Computed values

Q: What does DFT-r2SCAN give for Cs2PbBr4 (C2/m)?
A: The calculated band gap is 3.25 eV.

Task: estimate the DD-RSH-CAM result for a neutral H vacancy in RbGaPH (P3m1) (36-atom cell) (remark: doubtful).
Answer: calculated widest gap near the Fermi level 0.828 eV

Task: estimate the DFT-HSE06 result for a neutral vacant vanadium site (site 2 of 2) in V4W3 (I4/mmm) (cell size N_atoms = 35).
Answer: density of states within about 0.4 eV of the Fermi level 0.807 states/eV per atom

Task: estimate the DFT-r2SCAN result for Ca2Cu3AlGe4 (P-4m2).
Answer: formation energy -0.42 eV per atom